First-principles data

PBE predicts that a 2D slab of Br4CdHg (+3.2% uniaxial strain in its plane, at right angles to a shortest lattice vector, other dimensions held) has an energy relative to the unstrained cell of 2.518 meV/atom and a uniaxial stress, positive in tension of 0.560 N/m.

PBEsol predicts that In3GaP3As (space group Imm2) (Imm2 order with 42% unlike pairs) (remark: doubtful: it includes the strain energy of another functional's geometry) has an energy relative to the Pm order of 0.308 meV/atom.

GW (G0W0@PBEsol) predicts that LaO4Ta (space group #119) (on the lattice of YTaO4) has a theoretical band gap of 3.95 eV.

PBEsol gives AlGaO6Sc2 (space group #146) a theoretical smallest direct gap of 4.284 eV.

PBEsol gives spinel CdS4Y2 (+1% biaxial strain in the (001) plane) a theoretical smallest direct gap of 0.960 eV.

PBE gives In3Cu5O4 (space group C2/m) (remark: doubtful: the average over energy may be far from the value at the Fermi level itself, and can even change the other way) a density of states within about 0.4 eV of the Fermi level of 0.175 states/eV per atom.

PET-OMat-S (machine-learned potential) gives CdO4Zn3 (space group #8) (+3.6% biaxial strain in the (001) plane) an energy relative to the unstrained cell of 15.20 meV/atom and a mean in-plane stress, positive in tension of 4.858 GPa.

WC predicts that GeS4Si (space group #82) (+3.6% uniaxial strain along [110], other dimensions held) has an energy relative to the unstrained cell of 2.975 meV/atom and a uniaxial stress, positive in tension of 1.105 GPa.